When an In atom (bonded to 5 O; to 6 O without the defect; 3.46 Å from the defect) at interstitial H (charge -1; as H on metal; nearest metals Zn at 1.7 Å, Zn at 1.7 Å, Ga at 2.2 Å, In at 2.8 Å and In at 3.0 Å) in amorphous InGaZnO4 is calculated with LAK on r2SCAN geometries (remark: such values missed their lab check, which had only other elements; a learned potential made the glass; usually not the lowest form at this charge), the indium-115 quadrupolar coupling C_Q is 253 MHz.